GaGe₂Sb in I4̄2d; HSE06 (remark: doubtful); calculated band gap Eg: 0.26 eV
1T-HfS₂, under 1 GPa; r²SCAN+D3(BJ); lowest zone-center optical phonon frequency (negative if imaginary): 163.0 1/cm; directionally averaged lattice thermal conductivity κL at room temperature: 14.77 W m-1 K-1; 300 K lattice thermal conductivity (LTC) transverse to the c axis: 19.98 W m-1 K-1; c-axis κ_lat at room temperature: 4.338 W m-1 K-1; Tr(κL)/3 at room temperature with zero isotopic mass variance: 14.90 W m-1 K-1